DFT results

When an atomically thin sheet of bismuth telluride iodide (space group P3m1, no. 156) (thickness of 2 layers) is calculated with PBEsol+D3(BJ) (remark: doubtful), the electron affinity (EA) is 4.6 eV.
We ran HSE06 on the (0 0 1) surface of rock salt cesium iodide (thickness t = 7.6 Å) and found that its electron affinity (EA) is 1.2 eV. When CsI (Pm-3m) is measured, the electron affinity is 0.1 eV.
We ran PBEsol on the (1 1 1) surface of L12 Pd₃Fe (space group Pm3̄m, no. 221) (thickness t = 4.4 Å) and found that its electronic DOS in a window of about ±0.2 eV centered on the Fermi energy is 1.017 states/eV per atom, its spin polarisation near the Fermi level is -54.97 % and its largest local spin magnetic moment μ_spin is 3.233 Bohr magnetons.
We ran PBE on a (001)-oriented film of zirconium monocarbide (thickness ≈ 9 Å, Ti substituted for the outermost Zr) and found that its work function is 4.7 eV.